Simulation summary

## Gd2IrPt3 (space group R-3m, rhombohedral)
DFT (r2SCAN) results
bulk modulus: 183 GPa

## GdHfN2 (space group R-3m, rhombohedral)
DFT-PBE results
bulk modulus: 202 GPa

## Lu3PdPt2Sn3 (space group P-62m, hexagonal)
DFT (r2SCAN) results
bulk modulus: 118 GPa

## Na8Li25F33 (space group P-3m1, trigonal)
r2SCAN+rVV10 results
bulk modulus: 72 GPa